Ba2CoGe2O7 (P-421m) by PBEsol+DMFT at 600 K => proportion of states on the magnetic ions at that gap's poorer edge 12 %
Fe₃O₂(O₂)₃ (R3̄m, rhombohedral) by PBEsol+DMFT at 600 K => proportion of states on the magnetic ions at that gap's poorer edge 0.00 %
K2NiF4-type Ba2RuO4 (I4/mmm) by PBEsol+DMFT at 600 K => proportion of states on the magnetic ions at that gap's poorer edge 0.00 %
ZnCrF₅ (C2/c, monoclinic), double counting: following, bands: r2scan, kelvin: 600 by r2SCAN+DMFT at 600 K => proportion of states on the magnetic ions at that gap's poorer edge 87 %
ferrous pyrophosphate (P1̄, triclinic) by PBEsol+DMFT at 600 K => proportion of states on the magnetic ions at that gap's poorer edge 85 %
Ba₃Ni₂O₆ (I4/mmm, tetragonal) by r2SCAN+DMFT at 600 K => proportion of states on the magnetic ions at that gap's poorer edge 0.00 %
Tl2Fe(SO4)2·6H2O (P21/c) by PBEsol+DMFT at 600 K => proportion of states on the magnetic ions at that gap's poorer edge 0.00 %
Zn₂Mn₃O₈ (P6₃mc, hexagonal) by PBEsol+DMFT at 600 K => proportion of states on the magnetic ions at that gap's poorer edge 36 %
LaNiO₂(O₂) (P1̄, triclinic) by r2SCAN+DMFT at 600 K => proportion of states on the magnetic ions at that gap's poorer edge 40 %
BaPbMnS₄ (Fdd2, orthorhombic) by PBEsol+DMFT at 600 K => proportion of states on the magnetic ions at that gap's poorer edge 3 %
Fe9O10 (P-1) by PBEsol+DMFT at 600 K => proportion of states on the magnetic ions at that gap's poorer edge 85 %
Mn3O4 (I41/amd) by PBEsol+DMFT at 600 K => proportion of states on the magnetic ions at that gap's poorer edge 63 %
LiFeOF₂ (C2/c, monoclinic) by PBEsol+DMFT at 600 K => proportion of states on the magnetic ions at that gap's poorer edge 42 %
FeAlTiO₅ (C2/m, monoclinic), double counting: following, bands: pbesol, kelvin: 600 by PBEsol+DMFT at 600 K => proportion of states on the magnetic ions at that gap's poorer edge 0.00 %
Mn₇F₁₆ (R3̄, rhombohedral) by PBEsol+DMFT at 600 K => proportion of states on the magnetic ions at that gap's poorer edge 86 %
Mg₆ZnMnO₈ (P4/mmm, tetragonal) by PBEsol+DMFT at 600 K => proportion of states on the magnetic ions at that gap's poorer edge 0.00 %
SrMnSnS₄ (Fdd2, orthorhombic) by PBEsol+DMFT at 600 K => proportion of states on the magnetic ions at that gap's poorer edge 2 %
Ni₃AlO₆ (R3, rhombohedral), double counting: following, bands: pbesol, kelvin: 600 by PBEsol+DMFT at 600 K => proportion of states on the magnetic ions at that gap's poorer edge 0.00 %
Cs₆Ni₅F₁₆ (Cmce, orthorhombic) by r2SCAN+DMFT at 600 K => proportion of states on the magnetic ions at that gap's poorer edge 72 %
CaVSi2O6 (C2/c) by PBEsol+DMFT at 600 K => proportion of states on the magnetic ions at that gap's poorer edge 35 %
Mg₂Mn₃O₈ (P6₃mc, hexagonal) by PBEsol+DMFT at 600 K => proportion of states on the magnetic ions at that gap's poorer edge 57 %
dicalcium ruthenate (P2₁/c, monoclinic) by PBEsol+DMFT at 600 K => proportion of states on the magnetic ions at that gap's poorer edge 0.00 %
HfVI₆ (P3̄1m, trigonal) by PBEsol+DMFT at 600 K => proportion of states on the magnetic ions at that gap's poorer edge 54 %
Pd(AsF₆)₂ (P1̄, triclinic) by PBEsol+DMFT at 600 K => proportion of states on the magnetic ions at that gap's poorer edge 87 %